Crystal, System, Method, Remark, Closest bonding distance of adsorbate P to surface Ru [angstrom]
adsorbed PH3 on bare Ru(10-10), "non-dissociative adsorption, θ = 1.09 nm⁻²", rev-vdW-DF2, "at best metastable, as a reacted form is lower in r2SCAN+rVV10", 2.29